Computed values

Compound  Space group  System  Theory  Change of the cell's net moment with one He atom added [μB]
La2MgVO6  R-3  interstitial He  r²SCAN  0.00
NiMoP2  No. 194  He in an interstitial position (He_i)  r²SCAN  0.00
MnSc3C4  No. 71  He in an interstitial position (He_i)  r²SCAN  0.03
Fe2Y3Si3  No. 63  He in an interstitial position (He_i)  r²SCAN  0.38
Rh6NbMg5  No. 65  He in an interstitial position (He_i)  r²SCAN  0.00
FeScC2  No. 129  He in an interstitial position (He_i)  r²SCAN  0.69
InTi2N MAX phase  -  He in an interstitial position (He_i)  r²SCAN  0.32
La2MgMoO6  P-1  interstitial He  r²SCAN  0.00
Pt7Sc3Si4  No. 12  He in an interstitial position (He_i)  r²SCAN  0.00
Ru12Th2As7  No. 174  He in an interstitial position (He_i)  r²SCAN  0.00